Compound & Space group & System & Theory & Remark & Defect formation energy with E$_F$ halfway between the VBM and CBM [eV] \\
\hline
Ca6HfO8 & Fm-3m & Co on Hf's site, in the growth that favours it most & r²SCAN with HSE06 band edges & further charges may be stable & 0.47 \\
Al$_4$O$_8$Ti & C2/m, monoclinic & $\mathrm{Gd_{Ti}}$ defect, optimal growth conditions for forming the defect & r²SCAN with HSE06 band edges & further charges may be stable & 3.35 \\